Calculated properties

- (2×1) oxygen-covered Mo(110) surface (½ ML in threefold sites), reaction Ru(tmm)(CO)3 → Ru(tmm)(CO)2* + CO* (Ru(tmm)(CO)3 = tricarbonyl(trimethylenemethane)ruthenium) at a full inhibitor layer of butanethiol (bound by BuSH → C4H9S* + ½ H2; 5.0 per nm²), 1.82 nm² periodic slab model: rev-vdW-DF2//r2SCAN+rVV10 (remark: not checked against measurements; a higher saddle may lie on the way) transition-state energy relative to the separated reactants 2.88 eV, energy barrier with respect to the adsorbed state 3.36 eV, ΔE_TS = E_TS(with inhibitor) − E_TS(without inhibitor), best site on each surface 3.11 eV
- clean Co(0001), reaction Ru(tmm)(CO)3 → Ru(tmm)(CO)2* + CO* (Ru(tmm)(CO)3 = tricarbonyl(trimethylenemethane)ruthenium) at a full inhibitor layer of butylphosphonic acid (bound by BuPO3H2 → PC4H10O3* + ½ H2; 5.4 per nm²), less one molecule per cell,, 1.47 nm² periodic slab model: rev-vdW-DF2//r2SCAN+rVV10 (remark: not checked against measurements; the inhibitors move aside, over an unknown barrier; the top may be a constrained point on the way into the layer) transition-state energy relative to the separated reactants 4.19 eV, ΔE_TS = E_TS(with inhibitor) − E_TS(without inhibitor), best site on each surface 6.59 eV
- amorphous WO3 with 4.1 OH per nm² (a model of tungsten's native oxide), reaction O-H* + Hf(NMe2)4 → O-Hf(NMe2)3* + HNMe2 (Hf(NMe2)4 = tetrakis(dimethylamido)hafnium) at a full inhibitor layer of butylphosphonic acid (bound by BuPO3H2 + OH* → PC4H10O3* + H2O; 1.4 per nm²), 1.46 nm² cell: rev-vdW-DF2//r2SCAN+rVV10 (remark: not checked against measurements; a higher saddle may lie on the way; an unconfirmed saddle; may be too low, as electrons probably enter the slab's coarsely sampled conduction band; one patch of a glass that a learned potential made) transition-state energy relative to the separated reactants -0.51 eV, ΔE_TS = E_TS(with inhibitor) − E_TS(without inhibitor), best site on each surface 0.59 eV
- amorphous HfO₂ surface bearing 6.7 OH groups per nm², reaction HfCl4 → HfCl3* + Cl* at a full inhibitor layer of dichlorodimethylsilane (bound by SiMe2Cl2 + H* → SiC2H6Cl* + HCl; 3.3 per nm²), 1.19 nm² periodic slab model: ωB97M-V//r2SCAN+rVV10 (remark: not checked against measurements; an unconfirmed saddle; one patch of a glass that a learned potential made) transition-state energy relative to the separated reactants 0.84 eV, energy barrier with respect to the adsorbed state 1.66 eV, ΔE_TS = E_TS(with inhibitor) − E_TS(without inhibitor), best site on each surface 3.39 eV
- clean Ru(0001), reaction Ru(tmm)(CO)3 → Ru(tmm)(CO)3* (between the inhibitors; Ru(tmm)(CO)3 = tricarbonyl(trimethylenemethane)ruthenium) at a full inhibitor layer of (3-aminopropyl)triethoxysilane (bound by APTES → SiC9H22NO3* + ½ H2; 1.3 per nm²), 1.57 nm² periodic slab model: optB88-vdW//r2SCAN+rVV10 (remark: not checked against measurements; the top may be a constrained point on the way into the layer) transition-state energy relative to the separated reactants -0.27 eV, energy barrier with respect to the adsorbed state 0.47 eV
- clean W(110), reaction MoOCl4 → MoOCl3* + Cl* at a full inhibitor layer of aniline (bound by aniline → C6H6N* + ½ H2; 2.7 per nm²), 1.48 nm² periodic slab model: rev-vdW-DF2//r2SCAN+rVV10 (remark: not checked against measurements) transition-state energy relative to the separated reactants -0.19 eV, energy barrier with respect to the adsorbed state 2.61 eV, energy of the adsorbed products relative to the separated reactants -3.25 eV
- clean Cu(111), reaction Co(iPr-amd)2 → C16H33CoN4* + H* (by C-H scission; Co(iPr-amd)2 = bis(N,N'-diisopropylacetamidinato)cobalt), 1.48 nm² periodic slab model: rev-vdW-DF2//r2SCAN+rVV10 (remark: r2SCAN+rVV10 missed its lab check on barriers) transition-state energy relative to the separated reactants -0.68 eV
- bare TiN(100), reaction [C2H3O2]* + Ru(cymene)(chd) → [C2H3O2]Ru(cymene)* + chd (Ru(cymene)(chd) = (1,3-cyclohexadiene)(p-cymene)ruthenium) at a full inhibitor layer of acetic acid (bound by AcOH → C2H3O2* + ½ H2; 5.6 per nm²), less one molecule per cell,, 1.78 nm² cell: rev-vdW-DF2//r2SCAN+rVV10 (remark: not checked against measurements; a higher saddle may lie on the way; from a constrained structure, not a true saddle) transition-state energy relative to the separated reactants 2.97 eV, energy barrier with respect to the adsorbed state 3.84 eV
- O-Ru(C₅H₅)*-bearing amorphous Al₂O₃ (7.2 OH per nm²) from O-H* + Ru(C5H5)2 → O-Ru(C₅H₅)* + C5H6, reaction Ru(C5H5)* + H2 → RuH* + CpH, 1.11 nm² periodic slab model: ωB97M-V//r2SCAN+rVV10 (remark: not checked against measurements; a lower path may exist; one patch of a glass that a learned potential made; the slab has a lower form) transition-state energy relative to the separated reactants 1.25 eV
- amorphous SiO₂ surface bearing 4.1 OH groups per nm², reaction [C6H5O3P]H* + Ru(EtCp)2 → [C6H5O3P]Ru(EtCp)* + EtCpH (Ru(EtCp)2 = bis(ethylcyclopentadienyl)ruthenium) at a full inhibitor layer of phenylphosphonic acid (bound by PhPO3H2 + OH* → PC6H6O3* + H2O; 3.4 per nm²), 1.45 nm² periodic slab model: rev-vdW-DF2//r2SCAN+rVV10 (remark: not checked against measurements; from a constrained structure, not a true saddle; one patch of a glass that a learned potential made; the slab has a lower form) transition-state energy relative to the separated reactants 1.80 eV, energy barrier with respect to the adsorbed state 2.41 eV
- Si(100)-(2×1), with one NH2 and one H on each dimer, and every NH2 on the same side of the row, reaction N-H* + MoOCl4 → N-MoOCl3* + HCl, 1.18 nm² cell: rev-vdW-DF2//r2SCAN+rVV10 (remark: r2SCAN+rVV10 missed its lab check on barriers; the path was followed in a higher electronic state) transition-state energy relative to the separated reactants -0.70 eV
- clean Pt(111), reaction MoCl5 → MoCl4* + Cl* at a full inhibitor layer of pyridine (bound by pyridine → C5H4N* + ½ H2; 4.2 per nm²), less one molecule per cell,, 1.67 nm² periodic slab model: r2SCAN+rVV10 (remark: not checked against measurements; an unconfirmed saddle; the inhibitors move aside, over an unknown barrier) transition-state energy relative to the separated reactants -2.30 eV, energy barrier with respect to the adsorbed state 0.11 eV, ΔE_TS = E_TS(with inhibitor) − E_TS(without inhibitor), best site on each surface 0.80 eV
- disordered RuO2 layer on Ru(0001), with 3.8 OH per nm² (a model of ruthenium's native oxide), reaction Ru(EtCp)2 → C14H17Ru* + H* (by C-H scission; Ru(EtCp)2 = bis(ethylcyclopentadienyl)ruthenium) at a full inhibitor layer of butanethiol (bound by BuSH + OH* → C4H9S* + H2O; 3.8 per nm²), less one molecule per cell,, 1.57 nm² cell: rev-vdW-DF2//r2SCAN+rVV10 (remark: not checked against measurements; an unconfirmed saddle; its electronic state is in doubt; one patch of a glass that a learned potential made; the reference layer relaxed to a lower form) transition-state energy relative to the separated reactants 1.39 eV, energy barrier with respect to the adsorbed state 2.22 eV, ΔE_TS = E_TS(with inhibitor) − E_TS(without inhibitor), best site on each surface 1.59 eV